1. methylated amorphous SiO2 (a model of SiOCH), with 2.8 Si-CH3 and 1.4 OH per nm², reaction O-[C4H12NSi]* + Ru(acac)3 → O-Ru(acac)2* + [C4H12NSi]acac (Ru(acac)3 = tris(acetylacetonato)ruthenium) at a full inhibitor layer of bis(dimethylamino)dimethylsilane (bound by SiMe2(NMe2)2 + H* → SiC4H12N* + C2H7N; 0.7 per nm²), 1.45 nm² cell, gas at 10 Pa: transition-state theory on rev-vdW-DF2//r2SCAN+rVV10 (remark: not checked against measurements; a higher saddle may lie on the way; crowded by its periodic images; one patch of a glass that a learned potential made; the slab may have a lower form; with estimated vibrations) log10(net TOF / s⁻¹) at 150 °C, without competing reactions -38.9, log10(net TOF / s⁻¹) at 250 °C, without competing reactions -32.4, log10(net TOF / s⁻¹) at 350 °C, without competing reactions -28.0
2. bare (0001) face of ruthenium, reaction HfI4 → HfI3* + I* at a full inhibitor layer of ethanol (bound by EtOH → C2H5O* + ½ H2; 5.7 per nm²), less one molecule per cell,, lateral cell area 1.57 nm², under 10 Pa of gas: transition-state theory on r2SCAN+rVV10 (remark: not checked against measurements; from a constrained structure, not a true saddle; the inhibitors move aside, over an unknown barrier; the rate leaves out the wait in a deeper state, so may be far too fast; the top may be a constrained point on the way into the layer; with estimated vibrations) log10(net TOF / s⁻¹) at 150 °C, without competing reactions 2.5, log10(net TOF / s⁻¹) at 250 °C, without competing reactions 1.7, log10(net TOF / s⁻¹) at 350 °C, without competing reactions 1.1
3. non-crystalline Al₂O₃ with 7.2 surface OH groups per square nanometer, reaction O-H* + MoOCl4 → O-MoOCl3* + HCl at a full inhibitor layer of (dimethylamino)trimethylsilane (bound by SiMe3(NMe2) + H* → SiC3H9* + C2H7N; 2.7 per nm²), lateral cell area 1.11 nm², under 10 Pa of gas: transition-state theory on r2SCAN+rVV10 (remark: not checked against measurements; one patch of a glass that a learned potential made; the slab has a lower form; with estimated vibrations) log10(net TOF / s⁻¹) at 250 °C, without competing reactions -7.1, log10(net TOF / s⁻¹) at 400 °C, without competing reactions -5.6, log10(net TOF / s⁻¹) at 550 °C, without competing reactions -4.6
4. β-Si3N4(0001) with 6.0 OH and 6.0 NH per nm², reaction O-[C3H9Si]* + Ru(EtCp)2 → O-Ru(EtCp)* + [C3H9Si]EtCp (Ru(EtCp)2 = bis(ethylcyclopentadienyl)ruthenium) at a full inhibitor layer of (dimethylamino)trimethylsilane (bound by SiMe3(NMe2) + H* → SiC3H9* + C2H7N; 2.0 per nm²), less one molecule per cell,, 1.50 nm² cell, gas at 10 Pa: transition-state theory on optB88-vdW//r2SCAN+rVV10 (remark: not checked against measurements; from a constrained structure, not a true saddle; the final products' energy is unknown; the slab has a lower form; with estimated vibrations) log10(net TOF / s⁻¹) at 150 °C, without competing reactions -55.7, log10(net TOF / s⁻¹) at 250 °C, without competing reactions -44.3, log10(net TOF / s⁻¹) at 350 °C, without competing reactions -37.3
5. non-crystalline HfO₂ with 6.7 surface OH groups per square nanometer, reaction O-H* + PH2(tBu) → O-PH(tBu)* + H2 (PH2(tBu) = (tert-butyl)phosphine), lateral cell area 1.19 nm², under 10 Pa of gas: transition-state theory on ωB97M-V//r2SCAN+rVV10 (remark: r2SCAN+rVV10 missed its lab check on sticking probabilities; one patch of a glass that a learned potential made; other bonds change too; with estimated vibrations) log10(net TOF / s⁻¹) at 150 °C, without competing reactions -17.6, log10(net TOF / s⁻¹) at 250 °C, without competing reactions -14.4, log10(net TOF / s⁻¹) at 350 °C, without competing reactions -12.3, log10(net TOF / s⁻¹) at 450 °C, without competing reactions -10.7
6. Cu2O(100) with 5.6 bridging OH per nm² (a model of copper's native oxide), reaction [C2H5O]* + MoCl5 → Cl* + [C2H5O]MoCl4 at a full inhibitor layer of ethanol (bound by EtOH + OH* → C2H5O* + H2O; 5.6 per nm²), 1.43 nm² cell, gas at 10 Pa: transition-state theory on rev-vdW-DF2//r2SCAN+rVV10 (remark: not checked against measurements; from a constrained structure, not a true saddle; other bonds change too; the adsorbed precursor is ionized, so this holds only at about one per cell; with estimated vibrations) log10(net TOF / s⁻¹) at 250 °C, without competing reactions -2.6, log10(net TOF / s⁻¹) at 400 °C, without competing reactions -2.0, log10(net TOF / s⁻¹) at 550 °C, without competing reactions -1.5
7. bare W(110), reaction Ta(NMe2)5 → Ta(NMe2)4* + NMe2* (Ta(NMe2)5 = pentakis(dimethylamido)tantalum) at a full inhibitor layer of acetylacetone (enol) (bound by Hacac → C5H7O2* + ½ H2; 2.7 per nm²), less one molecule per cell,, 1.48 nm² cell, gas at 10 Pa: transition-state theory on optB88-vdW//r2SCAN+rVV10 (remark: not checked against measurements; a product has no bond to the surface, and might desorb; the product can fall back, so it assumes a further step that takes 1 s; with estimated vibrations) log10(net TOF / s⁻¹) at 150 °C, without competing reactions -9.1, log10(net TOF / s⁻¹) at 250 °C, without competing reactions -8.7, log10(net TOF / s⁻¹) at 350 °C, without competing reactions -9.7
8. clean TiN(100), reaction [C4H12NSi]* + Mo(NtBu)2(NMe2)2 → NMe2* + [C4H12NSi]Mo(NtBu)2(NMe2)* (Mo(NtBu)2(NMe2)2 = bis(tert-butylimido)bis(dimethylamido)molybdenum) at a full inhibitor layer of bis(dimethylamino)dimethylsilane (bound by SiMe2(NMe2)2 → SiC4H12N* + C2H6N*; 1.1 per nm²), lateral cell area 1.78 nm², under 10 Pa of gas: transition-state theory on rev-vdW-DF2//r2SCAN+rVV10 (remark: not checked against measurements; its electronic state is in doubt; other bonds change too; the product can fall back, so it assumes a further step that takes 1 s; with estimated vibrations) log10(net TOF / s⁻¹) at 150 °C, without competing reactions -33.6, log10(net TOF / s⁻¹) at 250 °C, without competing reactions -30.1, log10(net TOF / s⁻¹) at 350 °C, without competing reactions -28.3
9. bare (111) face of copper, reaction Hf(OiPr)4 → Hf(OiPr)3* + OiPr* (Hf(OiPr)4 = tetraisopropoxohafnium) at a full inhibitor layer of acetylacetone (enol) (bound by Hacac → C5H7O2* + ½ H2; 2.7 per nm²), less one molecule per cell,, lateral cell area 1.48 nm², under 10 Pa of gas: transition-state theory on rev-vdW-DF2//r2SCAN+rVV10 (remark: not checked against measurements; a product has no bond to the surface, and might desorb; from a constrained structure, not a true saddle; the inhibitors move aside, over an unknown barrier; the product can fall back, so it assumes a further step that takes 1 s; with estimated vibrations) log10(net TOF / s⁻¹) at 150 °C, without competing reactions -6.5, log10(net TOF / s⁻¹) at 250 °C, without competing reactions -6.1, log10(net TOF / s⁻¹) at 350 °C, without competing reactions -5.8
10. amorphous TiO2 with 4.1 OH per nm², reaction O-H* + MoCl5 → O-MoCl4* + HCl at a full inhibitor layer of acetylacetone (enol) (bound by Hacac + OH* → C5H7O2* + H2O; 2.0 per nm²), less one molecule per cell,, 1.46 nm² cell, gas at 10 Pa: transition-state theory on HSE06-D3(BJ)//r2SCAN+rVV10 (remark: not checked against measurements; one patch of a glass that a learned potential made; with estimated vibrations) log10(net TOF / s⁻¹) at 250 °C, without competing reactions 4.1, log10(net TOF / s⁻¹) at 400 °C, without competing reactions 4.1, log10(net TOF / s⁻¹) at 550 °C, without competing reactions 4.0
11. hydroxylated m-ZrO₂(1̄11) with 4.5 bridging OH/nm², reaction [C4H9S]* + Ru(EtCp)2 → EtCp* + [C4H9S]Ru(EtCp) (Ru(EtCp)2 = bis(ethylcyclopentadienyl)ruthenium) at a full inhibitor layer of butanethiol (bound by BuSH + OH* → C4H9S* + H2O; 3.0 per nm²), lateral cell area 1.33 nm², under 10 Pa of gas: transition-state theory on optB88-vdW//r2SCAN+rVV10 (remark: not checked against measurements; no saddle was found; the products lie above the transition state; with estimated vibrations) log10(net TOF / s⁻¹) at 150 °C, without competing reactions -31.1, log10(net TOF / s⁻¹) at 250 °C, without competing reactions -24.3, log10(net TOF / s⁻¹) at 350 °C, without competing reactions -19.7
12. bare (110) face of molybdenum, reaction [C6H17N2Si]* + Ru(tmm)(CO)3 → [C6H17N2Si]Ru(tmm)(CO)2* + CO (Ru(tmm)(CO)3 = tricarbonyl(trimethylenemethane)ruthenium) at a full inhibitor layer of bis(dimethylamino)dimethylsilane (bound by SiMe2(NMe2)2 → SiC6H17N2* + ½ H2; 2.0 per nm²), lateral cell area 1.54 nm², under 10 Pa of gas: transition-state theory on rev-vdW-DF2//r2SCAN+rVV10 (remark: not checked against measurements; an upper limit; from a constrained structure, not a true saddle; the final products' energy is unknown; the true top may be higher; with estimated vibrations) log10(net TOF / s⁻¹) at 150 °C, without competing reactions -19.8, log10(net TOF / s⁻¹) at 250 °C, without competing reactions -16.6, log10(net TOF / s⁻¹) at 350 °C, without competing reactions -14.4